First-principles data

Formula & Space group & Functional & Wavelength (dip in reflectance) [nm] & Reflectance (dip in reflectance) [%] \\
\hline
SnAu$_{3}$Sb & P2$_{1}$/m & r2SCAN+rVV10 & 500 & 52 \\
PdNi$_{3}$Mg$_{4}$ & R-3m & r2SCAN meta-GGA & 450 & 50 \\
La$_{5}$NSe$_{4}$ & I4/mmm & r2SCAN+rVV10 & 570 & 9 \\
Ga$_{4}$AuPd & P4/mmm & r2SCAN meta-GGA & 520 & 53 \\
Ga$_{4}$Pt$_{2}$Ba & Immm & r2SCAN meta-GGA & 420 & 38 \\
CuBa$_{2}$SbO$_{6}$ & I4/mmm & r2SCAN meta-GGA & 440 & 6 \\
Ti5Rh4Ir & P4/mmm & r2SCAN meta-GGA & 520 & 49 \\
Ti$_{4}$ScN$_{5}$ & Immm & r2SCAN meta-GGA & 460 & 12 \\
SnPdSrSi$_{2}$ & I4mm & r2SCAN meta-GGA & 600 & 49 \\
BaGaAsF & P4/nmm & r2SCAN meta-GGA & 740 & 22 \\
Ag$_{2}$Pd$_{2}$Mg$_{3}$ & C2/m & r2SCAN meta-GGA & 400 & 38 \\
ZrHf$_{2}$Sc & Imm2 & r2SCAN meta-GGA & 740 & 52 \\
Sc$_{3}$PS$_{2}$ & P-3m1 & r2SCAN meta-GGA & 610 & 14 \\
Al$_{2}$AuPd$_{2}$ & P4/mbm & r2SCAN meta-GGA & 670 & 41 \\
Sn$_{4}$Al$_{2}$La$_{3}$ & C2/m & r2SCAN meta-GGA & 460 & 50 \\
La2AlSi3 & Imm2 & r2SCAN meta-GGA & 450 & 44 \\
Ga$_{2}$Pd$_{4}$HfSc & P-6m2 & r2SCAN meta-GGA & 580 & 33 \\
CuNiBaAs$_{2}$ & I-4m2 & r2SCAN meta-GGA & 520 & 25 \\
AlPtHf & P-62m & r2SCAN meta-GGA & 470 & 48 \\
FeCaB & P4/nmm & r2SCAN+rVV10 & 570 & 34 \\
SnLa$_{4}$PTe$_{2}$ & P2/m & r2SCAN+rVV10 & 620 & 29 \\
InZnTi$_{6}$ & P4/mmm & r2SCAN meta-GGA & 390 & 49 \\
L21 GaFeCo$_{2}$ & - & r2SCAN meta-GGA & 460 & 53 \\
CoZn & P4/mmm & r2SCAN meta-GGA & 420 & 49 \\
Ga$_{2}$Cu$_{2}$La & I4/mmm & r2SCAN meta-GGA & 510 & 42 \\
AlTaMn$_{2}$ & Fm-3m & r2SCAN meta-GGA & 550 & 43 \\
Ir$_{2}$La$_{3}$Ca & Ibam & r2SCAN meta-GGA & 530 & 35 \\
Rh$_{2}$La$_{3}$Si$_{3}$ & Cmcm & r2SCAN meta-GGA & 450 & 43 \\
Ti$_{2}$ZrN$_{4}$ & Cmcm & r2SCAN meta-GGA & 740 & 32 \\
MgGaBi & Pnma & r2SCAN+rVV10 & 460 & 60 \\
SrBiO3 & R-3c & r2SCAN meta-GGA & 720 & 1 \\
Co$_{4}$Fe & C2/m & r2SCAN meta-GGA & 620 & 50 \\